Within r2SCAN+rVV10, a shorted capacitor of tetragonal (P4mm) PbTiO3 (001) between SrO-ended SrRuO3(001) electrodes (17 cation planes thick, ending in TiO2, cubic perovskite SrRuO3 strained to fit the film, abrupt single-domain model, with Hf in place of all the outermost cations at its top interface) (remark: not checked against measurements; sensitive to spin; a band edge is near the Fermi level in r2SCAN+rVV10, so carriers may spill into the film; carriers spilled into the film in r2SCAN+rVV10, so barriers and fields reflect a pinned band edge, not the interface) is found to have a difference between the polarities in the two interfaces' mean electron barrier (polarized up minus down) of 0.60 eV.
a shorted capacitor of tetragonal (P4mm) PbTiO3 (001) between Pt(001) electrodes (17 cation planes thick, ending in TiO2, fcc Pt strained to fit the film, abrupt single-domain model, with Zr in place of all the outermost cations at its top interface) was studied in RPBE on r2SCAN+rVV10 geometries (remark: not checked against measurements; a band edge is near the Fermi level in r2SCAN+rVV10, so carriers may spill into the film), where its difference between the polarities in the two interfaces' mean electron barrier (polarized up minus down) equals 0.84 eV.
a wurtzite-phase Al0.67Sc0.33N (0001) layer between two grounded Ti-terminated TiN (111) contacts (8 cation planes thick, ordered alloy with zigzag chains of the rarer cation, rock-salt TiN strained to fit the film, abrupt single-domain model, with 1/3 N removed for each outermost cation at its top interface) was studied in PBEsol on r2SCAN+rVV10 geometries (remark: not checked against measurements; the electrode is strained by up to 5.6%; a band edge may be pinned at the Fermi level), where its difference between the polarities in the two interfaces' mean electron barrier (polarized up minus down) equals -0.47 eV.
Within r2SCAN+rVV10, a zero-bias MIM junction of FE Hf0.5Zr0.5O2(001) (Pca2_1) with W(110) on both sides (8 cation planes thick, ordered alloy, bcc W strained to fit the film, abrupt single-domain model, polarization counted from cubic fluorite, with La in place of all the outermost cations and 1/2 O removed for each outermost cation at its top interface) (remark: not checked against measurements) is found to have a difference between the polarities in the two interfaces' mean electron barrier (polarized up minus down) of -0.59 eV, an energy difference between the polarities (polarized up minus down) of -0.29 J/m² and a voltage on the top electrode that makes both polarities equally stable (to first order) of 0.27 V.
a short-circuited metal-insulator-metal stack (metal: Pt(111), insulator: wurtzite Al0.67Sc0.33N(0001)) (8 cation planes thick, ordered alloy with zigzag chains of the rarer cation, fcc Pt strained to fit the film, abrupt single-domain model, with Al in place of all the outermost cations at its top interface) was studied in RPBE on r2SCAN+rVV10 geometries (remark: not checked against measurements), where its difference between the polarities in the two interfaces' mean electron barrier (polarized up minus down) equals -0.23 eV and its energy difference between the polarities (polarized up minus down) equals 0.11 J/m².
a zero-bias MIM junction of FE Hf0.5Zr0.5O2(001) (Pca2_1) with Mo(110) on both sides (bcc Mo strained to fit an ordered-alloy film of 8 cation layers, sharp interfaces, single domain, P defined relative to cubic fluorite, additional H incorporated at the top-electrode interface (1/2 per outermost cation)) was studied in TASK on r2SCAN+rVV10 geometries (remark: not checked against measurements), where its difference between the polarities in the two interfaces' mean electron barrier (polarized up minus down) equals 0.30 eV.
Within LDA on r2SCAN+rVV10 geometries, a shorted capacitor of tetragonal (P4mm) BaTiO3 (001) between RuO2-ended SrRuO3(001) electrodes (17 cation planes thick, ending in BaO, cubic perovskite SrRuO3 strained to fit the film, abrupt single-domain model, with Pb in place of all the outermost cations at its top interface) (remark: not checked against measurements; sensitive to spin; a band edge may be pinned at the Fermi level; a band edge is near the Fermi level in r2SCAN+rVV10, so carriers may spill into the film) is found to have a difference between the polarities in the two interfaces' mean electron barrier (polarized up minus down) of 0.11 eV.
Within TASK on r2SCAN+rVV10 geometries, a tetragonal P4mm BaTiO3(001) ferroelectric capacitor with Ir(001) electrodes under short-circuit boundary conditions (16 cation planes thick, ending in TiO2 below and BaO above, fcc Ir strained to fit the film, abrupt single-domain model) (remark: not checked against measurements; carriers spilled into the film in r2SCAN+rVV10, so barriers and fields reflect a pinned band edge, not the interface) is found to have a difference between the polarities in the two interfaces' mean electron barrier (polarized up minus down) of 1.01 eV.
Within TASK on r2SCAN+rVV10 geometries, a shorted capacitor of wurtzite Al0.67Sc0.33N (0001) on Ti-ended TiN(111) and under Al(111) (8 cation planes thick, ordered alloy with zigzag chains of the rarer cation, rock-salt TiN and fcc Al strained to fit the film, abrupt single-domain model) (remark: not checked against measurements; the bottom electrode is strained by up to 5.6%; an electrode reconstructed) is found to have a difference between the polarities in the two interfaces' mean electron barrier (polarized up minus down) of -0.64 eV.
Within RPBE on r2SCAN+rVV10 geometries, a short-circuited TiN(111)/Hf0.5Zr0.5O2(001)/TiN(111) capacitor with a polar Pca2_1 film and Ti-terminated electrodes (8 cation planes thick, ordered alloy, rock-salt TiN strained to fit the film, abrupt single-domain model, polarization counted from cubic fluorite, with 1/6 O added for each outermost cation at its top interface) (remark: not checked against measurements; sensitive to spin) is found to have a difference between the polarities in the two interfaces' mean electron barrier (polarized up minus down) of 0.19 eV.
t-PbTiO3(001) (space group P4mm) between Rh-terminated RhAl(001) electrodes in short circuit (16 cation planes thick, ending in TiO2 below and PbO above, CsCl-type RhAl strained to fit the film, abrupt single-domain model) was studied in PBEsol on r2SCAN+rVV10 geometries (remark: not checked against measurements; the electrode is strained by up to 7.8%; carriers spilled into the film in r2SCAN+rVV10, so barriers and fields reflect a pinned band edge, not the interface), where its difference between the polarities in the two interfaces' mean electron barrier (polarized up minus down) equals 0.50 eV.
Within RPBE on r2SCAN+rVV10 geometries, a short-circuited metal-insulator-metal stack (metal: Al(111), insulator: wurtzite Al0.67Sc0.33N(0001)) (8 cation planes thick, ordered alloy with zigzag chains of the rarer cation, fcc Al strained to fit the film, abrupt single-domain model, with 1/3 H added for each outermost cation at its top interface) (remark: not checked against measurements; an electrode reconstructed) is found to have a difference between the polarities in the two interfaces' mean electron barrier (polarized up minus down) of -0.21 eV and an energy difference between the polarities (polarized up minus down) of -0.05 J/m².
a short-circuited TiC(001)/KNbO3(001)/TiC(001) heterostructure with KNbO3 in the tetragonal P4mm phase (16 cation planes thick, ending in NbO2 below and KO above, rock-salt TiC strained to fit the film, abrupt single-domain model) was studied in PBEsol on r2SCAN+rVV10 geometries (remark: not checked against measurements; the electrode is strained by up to 8.1%; sensitive to the k-mesh; carriers spilled into the film in r2SCAN+rVV10, so barriers and fields reflect a pinned band edge, not the interface), where its difference between the polarities in the two interfaces' mean electron barrier (polarized up minus down) equals -0.06 eV.
a shorted capacitor of tetragonal (P4mm) PbTiO3 (001) between Pd(001) electrodes (16 cation planes thick, ending in TiO2 below and PbO above, fcc Pd strained to fit the film, abrupt single-domain model) was studied in TASK on r2SCAN+rVV10 geometries (remark: not checked against measurements; carriers spilled into the film in r2SCAN+rVV10, so barriers and fields reflect a pinned band edge, not the interface), where its difference between the polarities in the two interfaces' mean electron barrier (polarized up minus down) equals 0.22 eV.
a shorted capacitor of polar (Pca21) Hf0.5Zr0.5O2 (111) between Ru(0001) electrodes (6 cation planes thick, ordered alloy, hcp Ru strained to fit the film, abrupt single-domain model, polarization counted from cubic fluorite, with 1 O removed for each outermost cation at its top interface) was studied in RPBE on r2SCAN+rVV10 geometries (remark: not checked against measurements), where its difference between the polarities in the two interfaces' mean electron barrier (polarized up minus down) equals -0.17 eV and its energy difference between the polarities (polarized up minus down) equals 0.18 J/m².
a short-circuited TiN(001)/BaTiO3(001)/TiN(001) heterostructure with BaTiO3 in the tetragonal P4mm phase (16 cation planes thick, ending in TiO2 below and BaO above, rock-salt TiN strained to fit the film, abrupt single-domain model) was studied in RPBE on r2SCAN+rVV10 geometries (remark: not checked against measurements; the electrode is strained by up to 6.1%; carriers spilled into the film in r2SCAN+rVV10, so barriers and fields reflect a pinned band edge, not the interface; rough, as the potential in the film isn't linear), where its difference between the polarities in the two interfaces' mean electron barrier (polarized up minus down) equals 0.16 eV.